First-principles data

At the r2SCAN level, TiAlBr6 [R-3] shows an E_f of -1.35 eV atom⁻¹.
According to LDA, orthorhombic B₃PN₂ [Cmcm] (remark: doubtful: it includes the strain energy of another functional's geometry) has an E_f of -0.74 eV atom⁻¹.
At the r2SCAN level, orthorhombic MgHg₂Te₃ [Cmc2₁] shows an E_f of -0.47 eV atom⁻¹.
According to HSE06+D3(BJ), a freestanding sheet of trigonal HfTi₂Te₆ [P-31m] (number of layers: 1) (remark: doubtful: it includes the strain energy of another functional's geometry) has an E_f of -0.65 eV atom⁻¹.
According to HSE06, tetragonal MnRh₅Cu₂ [I4/mmm] (remark: doubtful: it includes the strain energy of another functional's geometry) has an E_f of -0.05 eV atom⁻¹.
According to SevenNet-0 (machine-learned potential), monoclinic Ba₅SrO₆ [C2/m] has an E_f of -2.58 eV atom⁻¹.
At the WC level, orthorhombic LiSrP [Pnma] shows an E_f of -1.02 eV atom⁻¹.
According to HSE06, tetragonal ZrTiSn [I4/mmm] (remark: doubtful: it includes the strain energy of another functional's geometry) has an E_f of -0.56 eV atom⁻¹.
According to HSE06, trigonal CuGa₃Ge [P3₁21] (remark: doubtful: it includes the strain energy of another functional's geometry) has an E_f of 0.04 eV atom⁻¹.
At the BEEF-vdW level, La4CoBi2 [Cmmm] shows an E_f of -0.60 eV atom⁻¹.
According to MACE-MPA-0 (machine-learned potential), Mg2HgSe3 [Cc] has an E_f of -0.90 eV atom⁻¹.
At the PBEsol level, tetragonal CaRh₂GaGe [I4mm] shows an E_f of -0.77 eV atom⁻¹.
At the MACE-MPA-0 (machine-learned potential) level, monoclinic Co₃NiCu₁₀ [C2] shows an E_f of 0.12 eV atom⁻¹.
At the r2SCAN level, K2PtSb2 [Cmcm] shows an E_f of -0.58 eV atom⁻¹.
According to r²SCAN+rVV10, a freestanding sheet of monoclinic GeBiSbTe₄ [Pm] (number of layers: 1) has an E_f of -0.09 eV atom⁻¹.
According to PBEsol, monoclinic Pb₂SnSe₃ [C2/m] has an E_f of -0.51 eV atom⁻¹.